We ran PBEsol ΔSCF on HSE06+D3(BJ) geometries on a W atom (bonded to 5 Se at 2.50 to 2.52 Å; 2.6 Å from the defect's centre; 3.1 Å into the monolayer WSe2 from the other interface) at a Se vacancy (charge -1; spin moment 1 μB; 1.6 Å into the monolayer WSe2 from the interface) in a stack of 1L WSe2 covered by amorphous HfO2 (remark: atoms' shifts narrowly missed their lab check; one small model of the interface; the mean of any spin-split line) and found that its core-level W 4f binding-energy shift (relative to the same atom without the defect) is -0.65 eV.